r²SCAN+rVV10 predicts that the Ar interstitial in cristobalite-like GeSe2 in I-42d (remark: this charge state isn't settled) has a closest argon–selenium distance, charge state +2 of 2.77 Å, a closest argon–selenium distance, charge state 0 of 2.94 Å and a closest argon–selenium distance, charge state -2 of 3.02 Å.